When the (Sn_Si + Pt_Si) complex in c-silicon (in its lowest form at each charge) is calculated with DD-r²SCAN (remark: the spin is unsure), the lowest eigenvalue of the elastic dipole tensor in charge state 0 (positive for lattice expansion) is -0.9 eV, the intermediate eigenvalue of the elastic dipole tensor in charge state 0 (positive for lattice expansion) is 1.1 eV and the largest eigenvalue of the defect force-dipole tensor at charge 0 (positive when the defect expands the lattice) is 16.9 eV. We ran r²SCAN-D4/SMD//B3LYP-D4 on the hydrolytic cleavage in water of the silicon–bromine bond on a halogen-etched silicon surface modeled as a Si(SiH3)3–Br cluster (6 further explicit waters, in pure water, associative path) (remark: this method missed its lab check; rough, as its top isn't a saddle) and found that its Gibbs energy of activation at 25 °C taken as the largest increase from the reactants or any preceding minimum is 27.3 kJ/mol and its per-bond log10 TST rate (rate in s⁻¹) in water alone at T = 25 °C is 8.0. We ran HSE06 hybrid DFT on Sc on La's site next to a vacancy of La in hexagonal La2O3 [P-3m1] (in the lowest form on its migration path) (remark: a rival form or path lies close; not checked against measurements) and found that its minimum principal component of the elastic dipole tensor, charge state -3, Fermi level at the valence band maximum (positive for expansion) is -0.3 eV, its median eigenvalue of Pij for q = -3 and EF = Ev (positive = lattice expansion) is 3.2 eV and its maximum principal elastic dipole, charge -3, EF − E_VBM = 0 (positive for expansion) is 3.9 eV. When HCOOH(ad) → COOH(ad) + H(ad) on Cp/Ir(111) (Cp precoverage 1.9 × 10¹⁴ cm⁻²) (1.61 nm² cell) is calculated with harmonic transition-state theory on r²SCAN+rVV10//rev-vdW-DF2 (remark: the same calculation in rev-vdW-DF2 missed its lab check on clean surfaces' barriers; the layer has a lower arrangement that the search missed), the lg(k_fwd/s⁻¹) at 200 °C is 8.2, the lg(k_fwd/s⁻¹) at 300 °C is 9.0, the lg(k_fwd/s⁻¹) at 400 °C is 9.5 and the log10 of the backward rate constant in site⁻¹ s⁻¹ at 300 °C and unit coverages is 0.2.